Simulation summary

α-cristobalite SiO2(101) with 4.9 Q3 silanols per nm², etch step (*O)3SiF + HF(g) + HF(g) → (*O)2SiF2 + *OH + HF(g) (HF breaking the Si-O back bond, with a second HF as the proton's relay), periodic surface cell, 1.63 nm² in area by r2SCAN+rVV10 (remark: not checked against measurements; a better way to the gas may need less) -> product desorption energy 0.42 eV